First-principles data

diamond cubic Si, palladium on a lattice site (Pd_Si), total magnetization (μB): 0 for q = 0, 1 for q = -1 by DD-r²SCAN (remark: the spin is unsure; the carrier changes its orbital on the way; such barriers missed their lab check, and real ones can be far lower) => Marcus barrier height for electron trapping at the defect with charge 0 0.04 eV
4H-SiC, iron at an interstitial site (Fe_i), total magnetization (μB): 2 for q = 0, 1 for q = -1 by HSE (remark: such barriers missed their lab check, and real ones can be far lower) => Marcus barrier height for electron trapping at the defect with charge 0 0.00 eV
monoclinic HfO2 in No. 14, nitrogen dopant on an oxygen site (N_O), 3-fold Hf-coordinated O site, mean distance 2.08 Å, total magnetic moment 0 μB for q = +1 and 1 μB for q = 0 by DD-r²SCAN (remark: one charge is never the lowest (negative U); a lower electronic state was found; one vibration describes it poorly; the carrier changes its orbital on the way; such barriers missed their lab check, and real ones can be far lower) => Marcus barrier height for electron trapping at the defect with charge +1 0.14 eV
bixbyite In2O3, sulfur dopant on an oxygen site (S_O), total magnetization (μB): 0 for q = +2, 1 for q = +1 by DD-r²SCAN (remark: a lower electronic state was found; one charge is never the lowest (negative U); the host also self-traps holes; from an extrapolated curve; such barriers missed their lab check, and real ones can be far lower) => Marcus barrier for valence-band hole capture by the +1 charge state 0.00 eV
low quartz (SiO2), iron at an interstitial site (Fe_i), total magnetization (μB): 4 for q = 0, 3 for q = -1 by DD-r²SCAN (remark: the carrier changes its orbital on the way; one vibration describes it poorly; such barriers missed their lab check, and real ones can be far lower) => Marcus barrier height for electron trapping at the defect with charge 0 0.03 eV
beta-Ga2O3 in C2/m, N on O's site, on the O site with 3 Ga neighbours at a mean 1.87 Å, net spin 0 μB at charge +1 and 1 μB at charge 0 by HSE (remark: a lower electronic state was found; the host also self-traps holes; from an extrapolated curve; such barriers missed their lab check, and real ones can be far lower) => Marcus barrier for valence-band hole capture by the 0 charge state 0.19 eV
HfZrO4 in Pc, Mg on Hf's site, net spin 1 μB at charge +1 and 0 μB at charge 0, in a metastable form at charge 0 by r²SCAN (remark: the same atoms are lower as another defect; from an extrapolated curve; such barriers missed their lab check, and real ones can be far lower) => Marcus barrier height for electron trapping at the defect with charge +1 2.47 eV
beta-Si3N4, gold dopant on a silicon site (Au_Si), total magnetization (μB): 1 for q = -2, 0 for q = -3 by DD-r²SCAN (remark: such barriers missed their lab check, and real ones can be far lower) => Marcus barrier height for electron trapping at the defect with charge -2 1.03 eV, Marcus barrier for valence-band hole capture by the -3 charge state 2.42 eV